DFT results

Formula; Symmetry; Method; Result
orthorhombic SiS2; -; PBE+D3(BJ); "min. optical phonon freq. at Γ (imag. as negative) 84.93 cm-1; one-third of the trace of the high-frequency dielectric tensor 4.287; n_avg (long-wavelength limit, mean over directions) 2.071"
Pb6HgZnS8; P2/m; SevenNet-l3i5 (machine-learned potential); cell volume per atom 27 Å3/atom